| formula | symmetry | case | theory | volume [Å³/atom] |
|---|---|---|---|---|
| CdPbZr6 | No. 129 | 2/2 superlattice | PET-MAD-S 1.6 (machine-learned potential) | 22.6 |
| CaGeIrPtSi | No. 11 | 2/2 superlattice | PBEsol | 17.4 |